[HSE06@PBE] SnGeSi4 in Imm2, +1.5% biaxial strain in the (001) plane, other dimensions held: theoretical energy gap = 0.8 eV
[WC] niobium tungsten silicide NbW3Si8 in Cmmm: theoretical energy gap = 0.0 eV